Crystal	Symmetry	System	Theory	Remark	Result
Ta2CS	R-3m	-1.2% biaxial strain parallel to (10-10)	PET-OMAD-S (machine-learned potential)	-	energy relative to the unstrained structure 3.974 meV per atom; average in-plane stress (σxx + σyy)/2 (tensile > 0) -3.885 GPa
Cd3ZnS2Se2	R3m	-3% biaxial strain parallel to (11-20)	Stillinger-Weber (force field)	-	energy relative to the unstrained structure 19.05 meV per atom; average in-plane stress (σxx + σyy)/2 (tensile > 0) -4.232 GPa
cubic barium yttrium tantalate	-	-1% axial strain in the [110] direction	PET-OMat-S (machine-learned potential)	-	energy relative to the unstrained structure 0.922 meV per atom; σ (uniaxial, tension positive) -1.911 GPa
ordered InP0.5As0.5	P-4m2	+1.5% axial strain in the [001] direction	PBEsol	-	energy relative to the unstrained structure 0.955 meV per atom; σ (uniaxial, tension positive) 0.769 GPa
ordered Ge0.25Si0.75O2	C2/m	+2% axial strain in the [001] direction	rigid-ion Morse (force field)	-	energy relative to the unstrained structure 3.614 meV per atom; σ (uniaxial, tension positive) 6.654 GPa
InBP2	R3m	+1.2% biaxial strain parallel to (0001)	PBE	-	energy relative to the unstrained structure 2.187 meV per atom; average in-plane stress (σxx + σyy)/2 (tensile > 0) 1.670 GPa
Sc2GaAlN4	Imm2	+1.5% uniaxial strain along [010], other dimensions held	MACE-MPA-0+D3(BJ) (machine-learned potential)	-	energy relative to the unstrained structure 2.416 meV per atom; σ (uniaxial, tension positive) 4.911 GPa
WTa3O8	Cmmm	+3% biaxial strain parallel to (001)	PET-OMat-S (machine-learned potential)	-	energy relative to the unstrained structure 25.41 meV per atom; average in-plane stress (σxx + σyy)/2 (tensile > 0) 11.15 GPa
LiAgSe	P4/nmm	+1% biaxial strain in the (001) plane	PBE	-	energy relative to the unstrained structure 0.817 meV per atom; average in-plane stress (σxx + σyy)/2 (tensile > 0) 0.712 GPa
ordered Sn0.0625Ge0.0625Si0.875	P-42m	+1.5% axial strain in the [001] direction	PBEsol	-	energy relative to the unstrained structure 1.637 meV per atom; σ (uniaxial, tension positive) 1.702 GPa
1T-hafnium diselenide	-	+1.5% biaxial strain parallel to (0001)	LDA	-	energy relative to the unstrained structure 4.879 meV per atom; average in-plane stress (σxx + σyy)/2 (tensile > 0) 2.169 GPa
ordered Zr0.5Ti0.5O2	P2/c	+1% biaxial strain parallel to (010)	r2SCAN	-	energy relative to the unstrained structure 1.566 meV per atom; average in-plane stress (σxx + σyy)/2 (tensile > 0) 1.948 GPa
CdZn2O3	Cm	+1.2% biaxial strain parallel to (001)	PET-OMat-S (machine-learned potential)	-	energy relative to the unstrained structure 2.177 meV per atom; average in-plane stress (σxx + σyy)/2 (tensile > 0) 2.075 GPa
CsRbFe4As4	Cmmm	-1.2% biaxial strain parallel to (100)	PBEsol	doubtful: it includes the strain energy of another functional's geometry	energy relative to the unstrained structure -3.912 meV per atom
rutile titanium dioxide	P42/mnm	+1% biaxial strain parallel to (001)	AM05	-	energy relative to the unstrained structure 1.996 meV per atom; average in-plane stress (σxx + σyy)/2 (tensile > 0) 3.426 GPa
KLaTi2O6	I-42m	+2% uniaxial strain along [001], other dimensions held	PBEsol	-	energy relative to the unstrained structure 4.302 meV per atom; σ (uniaxial, tension positive) 6.087 GPa
VCoSi	F-43m	under uniaxial strain of +3% in the [001] direction, other dimensions fixed	PBE	-	energy relative to the unstrained structure 10.95 meV per atom; σ (uniaxial, tension positive) 8.667 GPa
ordered Al0.5Ga1.5O3	R3	+3% biaxial strain parallel to (0001)	GFN1-xTB (tight binding)	-	energy relative to the unstrained structure 16.45 meV per atom; average in-plane stress (σxx + σyy)/2 (tensile > 0) 8.175 GPa
ordered Hf0.5Zr0.5N	C2/m	+2.4% biaxial strain parallel to (010)	MACE-MPA-0 (machine-learned potential)	-	energy relative to the unstrained structure 18.23 meV per atom; average in-plane stress (σxx + σyy)/2 (tensile > 0) 9.871 GPa
AgAl	P-6m2	-1.6% biaxial strain parallel to (0001)	PW91	doubtful	energy relative to the unstrained structure 2.719 meV per atom
MgZnSi2O6	Cm	+1% axial strain in the [010] direction	rigid-ion Morse (force field)	-	energy relative to the unstrained structure 0.920 meV per atom; σ (uniaxial, tension positive) 2.915 GPa
ordered Sn0.25Ge0.5625Si0.1875	Cm	ε_biax = -3% in the (100) plane, all other strains zero	PBE	-	energy relative to the unstrained structure 22.36 meV per atom; average in-plane stress (σxx + σyy)/2 (tensile > 0) -4.845 GPa
yttrium orthoaluminate	R32	under uniaxial strain of +2.4% in the [1-100] direction, other dimensions fixed	r2SCAN	-	energy relative to the unstrained structure 6.462 meV per atom; σ (uniaxial, tension positive) 7.364 GPa
Pb2ZrNbO6	P4/mmm	+3% uniaxial strain along [110], other dimensions held	SevenNet-l3i5 (machine-learned potential)	-	energy relative to the unstrained structure 8.960 meV per atom; σ (uniaxial, tension positive) 6.478 GPa
ordered MoS1.5Se0.5	P3m1	+1.2% axial strain in the [11-20] direction	GFN1-xTB (tight binding)	doubtful: it relaxed to a cell whose proportions differ from the given one's by over 8%	energy relative to the unstrained structure 1.079 meV per atom; σ (uniaxial, tension positive) 1.534 GPa
CoNiSi4	C2/m	-3.6% axial strain in the [100] direction	GFN1-xTB (tight binding)	-	energy relative to the unstrained structure 6.548 meV per atom; σ (uniaxial, tension positive) -4.512 GPa
GeSi11	Pmm2	+3% uniaxial strain along [010]	MACE-MPA-0 (machine-learned potential)	-	energy relative to the unstrained structure 6.997 meV per atom; σ (uniaxial, tension positive) 3.599 GPa
HfGe2SiO8	Pm	ε_biax = +1.6% in the (001) plane, all other strains zero	r2SCAN+rVV10	doubtful: it includes the strain energy of another functional's geometry	energy relative to the unstrained structure 15.24 meV per atom
rock-salt NaBr	Fm-3m	-1.5% biaxial strain in the (111) plane	PET-MAD-S 1.6 (machine-learned potential)	-	energy relative to the unstrained structure 1.484 meV per atom; average in-plane stress (σxx + σyy)/2 (tensile > 0) -0.603 GPa
TaNbO5	Pmn21	ε_biax = +3% in the (001) plane, all other strains zero	PET-OMat-S (machine-learned potential)	-	energy relative to the unstrained structure 24.22 meV per atom; average in-plane stress (σxx + σyy)/2 (tensile > 0) 8.079 GPa
Ni2CuZn3	P4/mmm	-2% biaxial strain parallel to (110)	PET-OMat-S (machine-learned potential)	-	energy relative to the unstrained structure 6.267 meV per atom; average in-plane stress (σxx + σyy)/2 (tensile > 0) -4.298 GPa
beta-NaFeO2-type magnesium silicon nitride	-	+1.2% biaxial strain parallel to (010)	PBEsol	-	energy relative to the unstrained structure 2.678 meV per atom; average in-plane stress (σxx + σyy)/2 (tensile > 0) 3.365 GPa